Simulation summary

At the GFN1-xTB (tight binding) level, ordered Ge0.125Si0.875 in R3, no. 146 ((0001) biaxial strain, ε_∥ = -4.5%, ε_⊥ = 0) shows a density of states within about 0.2 eV of the Fermi level of 0.197 states/eV per atom, an energy relative to the unstrained cell of 51.60 meV/atom and a mean in-plane stress, positive in tension of -10.02 GPa.

At the GGA-PBE level, a sheet of WTe2 (+0.75% biaxial strain in its plane) shows a hole mass (harmonic mean over directions) of 0.398 m_e, an energy relative to the unstrained cell of 0.849 meV/atom and a mean in-plane stress, positive in tension of 0.760 N/m.